Computed values

Formula & Case & Functional & Remark & Molecular ΔE_ads (negative for binding) [eV] \\
\hline
hydroxylated monoclinic ZrO2(-111) facet bearing 4.5 bridging OH groups per square nanometer & bis(ethylcyclopentadienyl)ruthenium adsorbed on a full inhibitor layer of trimethoxy(propyl)silane (bound by Si(nPr)(OMe)3 + H* → SiC5H13O2* + CH4O; 2.3 per nm²), less one molecule per cell,, 1.33 nm² cell & ωB97M-V//r2SCAN+rVV10 & not checked against measurements & -1.39 \\
a-SiO2 slab with 4.1 surface OH per nm² & 1,3-diisopropylimidazol-2-ylidene adsorbed, 1.45 nm² cell & optB88-vdW//r2SCAN+rVV10 & not checked against measurements; one patch of a glass that a learned potential made; the slab has a lower form & -1.89 \\
a-Al2O3 slab with 7.2 surface OH per nm² & MoCl5 adsorbed on a full inhibitor layer of 1,3-diisopropylimidazol-2-ylidene (bound by IiPr → IiPr*; 0.9 per nm²), 1.11 nm² cell & r2SCAN+rVV10 & not checked against measurements; one patch of a glass that a learned potential made; the slab has a lower form & -2.08 \\
a-HfO2 slab with 6.7 surface OH per nm² & tetrakis(dimethylamido)hafnium adsorbed on a full inhibitor layer of pyrrole (bound by pyrrole + OH* → C4H4N* + H2O; 3.3 per nm²), 1.19 nm² cell & ωB97M-V//r2SCAN+rVV10 & not checked against measurements; one patch of a glass that a learned potential made & -1.13 \\
a-Si3N4 slab terminated by NH2 (4.3 nm⁻²) and NH (4.3 nm⁻²) & HfCl4 adsorbed on a full inhibitor layer of benzenethiol (bound by PhSH + NH2* → C6H5S* + NH3; 3.4 per nm²), 1.16 nm² cell & HSE06-D3(BJ)//r2SCAN+rVV10 & not checked against measurements; one patch of a glass that a learned potential made; the slab has a lower form & -0.57 \\
clean Cu(111) & tetrakis(tert-butoxo)hafnium adsorbed on a full inhibitor layer of ethanol (bound by EtOH → C2H5O* + ½ H2; 4.7 per nm²), 1.48 nm² cell & r2SCAN+rVV10 & not checked against measurements; the inhibitors move aside, over an unknown barrier & -0.93 \\
bare Ru(0001) & (cyclopentadienyl)tris(dimethylamido)hafnium adsorbed on a full inhibitor layer of trichloro(propyl)silane (bound by Si(nPr)Cl3 → SiC3H7Cl* + 2 Cl*; 1.3 per nm²), less one molecule per cell,, 1.57 nm² cell & optB88-vdW//r2SCAN+rVV10 & not checked against measurements; the inhibitors move aside, over an unknown barrier & -2.96 \\
clean W(110) & tricarbonyl(trimethylenemethane)ruthenium adsorbed on a full inhibitor layer of (dimethylamino)trimethylsilane (bound by SiMe3(NMe2) → SiC5H14N* + ½ H2; 2.0 per nm²), less one molecule per cell,, 1.48 nm² cell & rev-vdW-DF2//r2SCAN+rVV10 & not checked against measurements & -4.67 \\
a-Ta2O5 slab with 4.7 surface OH per nm² & bis(acetylacetonato)dioxomolybdenum adsorbed, 1.27 nm² cell & r2SCAN+rVV10 & not checked against measurements; one patch of a glass that a learned potential made; the slab has a lower form & -1.95 \\
bare TiN(100) & 3-hexyne adsorbed, 1.16 nm² cell & optB88-vdW//r2SCAN+rVV10 & not checked against measurements & -0.95 \\